| Crystal | Symmetry | Theory | Remark | Magnetization M [Bohr magnetons per atom] |
|---|---|---|---|---|
| Zr4SiN2 | Cmcm | r²SCAN | - | 0.00 |
| Ti2Eu3O7 | I4/mmm | r²SCAN | the magnetic order is undecided | 1.74 |
| Ag8Hg3Ge4WTe8S8 | P1 | r2SCAN+rVV10 | - | 0.00 |
| GaBi15Gd16O48 | R3 | r²SCAN | the magnetic order is undecided | 0.00 |
| Pb2Ag5O6 | P-31m | r²SCAN | - | 0.00 |
| Zr6ON | R32 | GGA-PBEsol | - | 0.00 |
| IrSr2Si | Pnma | r²SCAN | - | 0.00 |
| VAl2O5 | Cmcm | r2SCAN+U+rVV10 | the magnetic order is undecided | 0.12 |
| InAuSe2 | I-42m | r2SCAN+rVV10 | - | 0.00 |
| Mn3Ga2O8 | C2/m | r²SCAN | - | 0.00 |
| V4MgCu3O14 | P1 | r2SCAN+U | the magnetic order is undecided | 0.05 |
| magnesium chromate(VI) | Cmcm | r²SCAN | - | 0.00 |